Computed values

DFT-r2SCAN predicts that an O substitutional on N in WC-type TaN (remark: a doubtful electronic state; not checked against measurements) has a relaxation volume of 0.3 Å³, a slope of the formation energy with tensile biaxial strain in the (001) plane of 23 meV/% and a slope of the formation energy with tensile strain under uniaxial stress along [100] of 8 meV/%.
RPBE//rev-vdW-DF2 gives the reaction Sc(C2H4)Cp2* → ScCp2* + C2H4* on Al/Sc-terminated Al3Sc(111) (remark: this method puts whole depositions too far uphill) a reaction energy (each species adsorbed separately) of 0.25 eV.
PBE0-D3(BJ)//ωB97X-D3(BJ) gives the gas-phase ion-pair formation e⁻ + CoBr(CO) → CoBr⁻ + CO⁺ + e⁻ (remark: not checked against measurements; a ground state's spin is unsure) a thermochemical threshold energy at 0 K of 14.40 eV.
DFT-r2SCAN gives B on Si's site next to Mg on Si's site in α-quartz SiO2 (P3221) (charge -1, C1 symmetry, local vibrational mode: the highest of 4) a share of the mode's kinetic energy (on the defect's B) of 0.55, a share of the mode's kinetic energy (on an O 1.36 Å from the defect's B, the higher in share of 2 such) of 0.26, a share of the mode's kinetic energy (on an O 1.36 Å from the defect's B, the lower in share of 2 such) of 0.09 and an angle of the motion from the c axis (for the defect's B) of 51 degrees.
r2SCAN+rVV10 on rescaled rev-vdW-DF2 geometries predicts that the atomic Si adsorbate on the RhAl (110) facet terminated by both Al and Rh (Si areal density 1.3 nm⁻², minimum-energy site) (remark: the same calculation in rev-vdW-DF2 missed its lab check on pure metals) has an adsorption energy (Si taken from solid Si, negative if exothermic) of -0.06 eV.
DFT-r2SCAN predicts that one H atom captured in an O vacancy in a-InGaZnO_x (In:Ga:Zn = 1:4:1) (24 electron-trapping sites sampled, Fermi level at the CBM) (remark: a learned potential made the glass; not checked against measurements) has a share of sites whose stable charge is +1 of 100 %.
DFT-HSE06 predicts that freestanding 2H-MoS2 (monolayer, 2% biaxial compressive strain) with one Mo interstitial inside the sheet has a most stable charge with Fermi level in mid gap of 0.00 e, a highest stable charge of 1 e and a lowest stable charge of -1 e.
rev-vdW-DF2 predicts that the loss of one H atom from adsorbed CH3C(CH2)OH to the Ni/Si-terminated NiSi(111) surface, leaving CH3C(CH)OH* and H* (remark: this method missed its lab check) has an activation barrier from the adsorbed reactant of 1.43 eV and an energy of the transition state relative to the gas-phase reactant of -0.32 eV.
r2SCAN ΔSCF on r2SCAN+rVV10 geometries predicts that an S atom (bonded to 2 C) of gaseous dimethyl sulfide (Me2S) (single molecule in vacuum) has a core-level S 2p3/2 binding energy (from the vacuum level, calibrated to one measured line) of 168.92 eV, a core-level S 2p3/2 binding-energy shift (relative to S bonded to 2 H in gaseous H2S) of -1.28 eV, an initial-state part of the S 2p3/2 shift (relative to S bonded to 2 H in gaseous H2S) of -0.56 eV and a final-state (screening) part of the S 2p3/2 shift (relative to S bonded to 2 H in gaseous H2S) of -0.72 eV.
a collision-limit estimate on ωB97M-V//PBE0-D3(BJ) predicts that the gas-phase reaction TeMeCl → TeCl + Me (remark: not checked against measurements; spin-orbit coupling is treated only roughly) has a log10 of an upper bound on the high-pressure rate constant in s⁻¹ (200 °C) of -7.0, a log10 of an upper bound on the high-pressure rate constant in s⁻¹ (300 °C) of -2.9 and a log10 of an upper bound on the high-pressure rate constant in s⁻¹ (400 °C) of 0.1.
PBE0-D3(BJ)//ωB97X-D3(BJ) predicts that the gas-phase dissociative electron attachment e⁻ + CH2=CMeCOOMe → CH3C(CH2)C(O)OCH2⁻ + H (parent molecule: methyl methacrylate) (remark: not checked against measurements) has a thermochemical threshold energy at 0 K of 3.47 eV.
DFT-r2SCAN predicts that Si (#227) ((111)[1-10] shear loading, all other σij = 0) has a volume change (at 21% shear strain) of -1.6 %, a volume change (at 24.5% shear strain) of -2.3 %, a volume change (at 28% shear strain) of -3.1 %, a volume change (at 31.5% shear strain) of -4.0 % and a volume change (at 35% shear strain) of -5.1 %.
CCSD(T)//PBE0-D3(BJ) predicts that the gas-phase reaction CH3CH2NHCH3 → CH3NH2 + C2H4 (remark: not checked against measurements) has a reaction enthalpy at 298 K of 76.1 kJ/mol.
RPBE-D3//r2SCAN+rVV10 gives SiH3(NMe2) adsorbed on chlorinated monoclinic HfO2(-111), with 2.3 terminal Cl and 6.9 bridging Cl per nm² (coverage 0.76 per nm², intact) (remark: not checked against measurements) an adsorption energy (negative if bound) of -0.43 eV.
RPBE predicts that a regular Si-O bond near the interface of orthorhombic Hf0.5Zr0.5O2(100) on amorphous SiO2 (0.6 Å into the amorphous SiO2 from interface 1, total charge 0, reaction: among the atoms of Si-O + H2O, a step that breaks Hf-O, Hf-O and O-H and forms Hf-O and O-H) (remark: one path at one site in one model; not checked against measurements) has an energy of the initial state relative to the neutral site alone and H2O in the gas of -0.47 eV and an energy of the final state relative to the neutral site alone and H2O in the gas of 1.08 eV.
DFT-HSE06 predicts that O on N's site next to a vacancy of N in wurtzite AlN (P63mc) (charge +1, spin 1/2, about Cs symmetry, nucleus: N with 4 Al at 1.88 to 1.89 Å, 4.75 Å from the atom with the most spin, mean of 2 alike) has a net p spin on the atom (in its PAW sphere) of 0.018 electrons.
r2SCAN+rVV10 gives the reaction F* + HfCl4 → Cl* + HfFCl3 on a-Si3N4 surface at coverages of 4.3 nm⁻² for F and 4.3 nm⁻² for NH (cell footprint 1.16 nm²) (remark: one patch of a glass that a learned potential made; the slab has a lower form) a Hf-F distance at the transition state (a bond that the reaction forms) of 2.20 Å, a Cl-Si distance at the transition state (a bond that the reaction forms) of 2.45 Å, a F-Si distance at the transition state (a bond that the reaction breaks) of 1.75 Å and a lower bound on the transition state's imaginary frequency of 54 cm-1.
DD-RSH-CAM gives a Be substitutional on Al in rhombohedral AlF3 (remark: a lower state may be missing; this method missed its lab check on levels) an emission width at 300 K (electron capture at charge 0) of 1.04 eV.
optB88-vdW//rev-vdW-DF2 predicts that SiCl4 on Si-terminated Mo5Si3(110) (remark: the same calculation in rev-vdW-DF2 missed its lab check) has an adsorption energy (negative if bound) of -0.51 eV and a formation energy (against HCl(g), SiH4(g) and H2(g)) of -3.77 eV.
LAK with a full core hole on r2SCAN geometries predicts that an O atom (neighbours Zn at 1.90 Å (which has 4 O), Zn at 1.96 Å (4 O), In at 2.18 Å (5 O), In at 2.44 Å (6 O); 1.56 Å from the defect) at an O vacancy (charge +2; the missing O was bonded to 3 In and 2 Zn; nearest metals In at 2.0 Å, In at 2.4 Å, Zn at 2.5 Å, Zn at 2.7 Å and In at 2.7 Å) in amorphous In-Zn oxide (In:Zn = 1:1) (remark: such values missed their lab check; a learned potential made the glass) has a shift of the onset of the O K-edge absorption (relative to the same atom without the defect) of -0.55 eV and a shift of the centroid of the O K-edge absorption (relative to the same atom without the defect) of -0.11 eV.
PBE0-D3(BJ)/SMD//B3LYP-D4 with no outer waters gives the aqueous conversion of [Ce(C2O4)(H2O)6]⁺ (dodecahedral, doublet, ligand bound by 2 carboxyl O) to [Ce(C2O4)(H2O)5]⁺ (capped trigonal prismatic, doublet, ligand bound by 2 carboxyl O) (balanced by liquid water; ligand, in any protonation state: oxalate) (remark: not checked against measurements) a standard Gibbs energy change at 25 °C of -0.2 kJ/mol.
r2SCAN ΔSCF on r2SCAN+rVV10 geometries predicts that a C atom (bonded to 3 H and Si; one of 3 alike) of intact adsorbed SiMe3(OMe) on bare RuAl(110) surface (adsorption density 1.00 nm⁻²) (remark: not checked against measurements; at best metastable, as a reacted form is lower) has an initial-state part of the C 1s shift (relative to C bonded to 3 H and Si in gaseous SiMe3(OMe), after adding the adsorbate-free surface's work function) of 1.42 eV.
r2SCAN-D4/SMD//B3LYP-D4 with no outer waters gives the aqueous conversion of [Ta(OH)3(H2O)3]²⁺ (distorted octahedral, singlet) to [Ta(OH)3(H2O)4]²⁺ (pentagonal bipyramidal, singlet) (water gained or lost referenced to the liquid) (remark: not checked against measurements) a standard Gibbs energy change at 25 °C of 12.2 kJ/mol.
transition-state theory on rev-vdW-DF2//r2SCAN+rVV10 gives the reaction Ru(EtCp)2 → C14H17Ru* + H* (by C-H scission; Ru(EtCp)2 = bis(ethylcyclopentadienyl)ruthenium) at a full inhibitor layer of butanal (bound by butanal → C4H7O* + ½ H2; 3.8 per nm²), less one molecule per cell, on clean (0001) facet of Ru (1.57 nm² supercell, gas pressure 10 Pa) (remark: not checked against measurements; assumes that the H is carried off; the inhibitors move aside, over an unknown barrier; with estimated vibrations) a log10 of the net rate per site in s⁻¹, ignoring competing reactions (150 °C) of 4.1, a log10 of the net rate per site in s⁻¹, ignoring competing reactions (250 °C) of 3.6 and a log10 of the net rate per site in s⁻¹, ignoring competing reactions (350 °C) of 2.9.
ωB97M-V//ωB97X-D3(BJ) gives the gas-phase dissociation SH(OiPr)⁻ → S(OiPr)⁻ + H (remark: not checked against measurements) a dissociation energy at 0 K of 1.83 eV.
ωB97M-V//ωB97X-D3(BJ) gives the gas-phase dissociation GeMeF2 → GeMeF + F (remark: not checked against measurements) a bond dissociation energy at 0 K of 3.80 eV.
DFT-HSE06 gives Cl on O's site in a stack of monoclinic ZrO2(010) between TiN(001) electrodes (2.3 Å from the electrode's outer plane at interface 1, at a site bonded to 1 Ti + 2 Zr, 9.2×10¹³ per cm²) (remark: one site in one model; includes another atom's leaving its site; only its sign was checked against measurements) a shift of the electron barrier (positive if the effective work function rises) of 0.00 eV.
ωB97M-V/SMD//B3LYP-D4 gives HF2⁻-mediated cleavage of the Si-O bond of Si(OH)3-OH in water (with 3 extra explicit water molecules and 1 M etchant, via an associative route) (remark: this method missed its lab check) a Gibbs energy of the reactant complex relative to the separated reactants (25 °C) of 4.4 kJ/mol, a Gibbs energy of the first transition state relative to the separated reactants (Si-F forms and H transfer, 25 °C) of 49.1 kJ/mol, a Gibbs energy of the first intermediate relative to the separated reactants (adduct, 25 °C) of 26.8 kJ/mol, a Gibbs energy of the second transition state relative to the separated reactants (2 H transfers, 25 °C) of 37.7 kJ/mol, a Gibbs energy of the second intermediate relative to the separated reactants (adduct, 25 °C) of 25.6 kJ/mol and a Gibbs energy of the third transition state relative to the separated reactants (Si-O breaks, 25 °C) of 27.5 kJ/mol.
r2SCAN-D4/SMD//B3LYP-D4 gives the Ge–H cleavage reaction of Ge(OH)3-H with OH⁻ in water (with 3 extra explicit water molecules and 1 M etchant, via an associative route) (remark: this method missed its lab check; the change with temperature is unreliable; ωB97M-V's barriers for Ge and SiGe are far above those from measured etch rates) a log10 of the Eyring rate per bond in s⁻¹ (80 °C, 1 mol/L of etchant) of -0.1.
RPBE//rev-vdW-DF2 gives loss of one H atom from adsorbed CH3C(CH3)NCHC to the surface, forming CH3C(CH2)NCHC* and H*, on Si-terminated CoSi2(111) an activation barrier from the adsorbed reactant of 0.94 eV.
RPBE//rev-vdW-DF2 predicts that the surface reaction CH3N(C)CHC_ads → CH3NC_ads + CHC_ads over Co(0001) has an activation barrier from the adsorbed reactant of 1.32 eV.
r2SCAN with semicore states predicts that an O atom (bonded to 1 In, 1 Ga and 1 Zn at 1.82 to 2.03 Å) in amorphous indium gallium zinc oxide with an atomic ratio of In:Ga:Zn = 1:1:2 (sample 2, generated by quenching, no defect introduced) (remark: such values missed their lab check; a learned potential made the glass) has a quadrupole coupling C_Q of ¹⁷O of 4.69 MHz.